We ran r²SCAN+rVV10 on Y4GeSe2 [Cmcm] and found that its V/N is 25 Å^3/atom. We ran r2SCAN meta-GGA on V6Mn5Ir [Immm] and found that its V/N is 14 Å^3/atom. We ran r2SCAN meta-GGA on Ba2AgAu3Ga4 [P-4m2] and found that its V/N is 23 Å^3/atom. We ran r²SCAN+rVV10 on Rb3LaAc2Se6 [C2/m] and found that its V/N is 35 Å^3/atom. We ran r2SCAN meta-GGA on HfZrTiRh [Imm2] and found that its V/N is 18 Å^3/atom. When Y3InC3 [Pmma] is calculated with r2SCAN meta-GGA, the V/N is 19 Å^3/atom. When Zn2Sb [C2/m] is calculated with r2SCAN meta-GGA, the V/N is 20 Å^3/atom. We ran r2SCAN meta-GGA on PrCuSn2 [Cmcm] and found that its V/N is 24 Å^3/atom. When Sc3ZrS4 [P2/c] is calculated with r2SCAN meta-GGA, the V/N is 18 Å^3/atom. When Y3Ag2In [P4/mmm] is calculated with r2SCAN meta-GGA, the V/N is 25 Å^3/atom. When LiGdAuIn [F-43m] is calculated with r2SCAN meta-GGA, the V/N is 20 Å^3/atom. When K2Rh2USe6 [C2/m] is calculated with r²SCAN+rVV10, the V/N is 26 Å^3/atom. We ran r2SCAN meta-GGA on Y4RuAl [C2/c] and found that its V/N is 27 Å^3/atom. We ran r2SCAN meta-GGA on LaZr2Zn9 [R-3m] and found that its V/N is 17 Å^3/atom. When CdGaBO4 [I-4] is calculated with r2SCAN meta-GGA, the V/N is 12 Å^3/atom. We ran r2SCAN meta-GGA on Mo4GaSiC2 [P-6m2] and found that its V/N is 13 Å^3/atom.